Simulation summary

InSbGeTe4 in R3m, #160, -2% biaxial strain in the (0001) plane by r2SCAN+rVV10 → energy relative to the unstrained cell 6.535 meV/atom, mean in-plane stress, positive in tension -1.782 GPa
Cu3Au-type VPt3 by HSE06 → density of states within about 0.4 eV of the Fermi level 0.493 states/eV per atom, spin polarisation near the Fermi level 23.95 %, largest spin moment on one atom 1.916 μB [measured: VPt3 (phase not stated): ordered moment 1 μB (for V, 1.7 K, atomically ordered)]
Cu4TiTe4 in I-42m, #121, +0.75% uniaxial strain along [110] by r2SCAN → lattice constant a 5.977 Å, lattice constant c 12.02 Å, density 6.285 g/cm³, mean distance to the nearest neighbour 2.572 Å, shortest distance from Cu to its first shell of neighbours 2.552 Å, longest distance from Cu to its first shell of neighbours 2.856 Å
Pt2ZnGa2 in P-3m1, #164 by PET-OMat-S (machine-learned potential) → lowest optical phonon at the zone centre (negative if imaginary) 80.34 cm⁻¹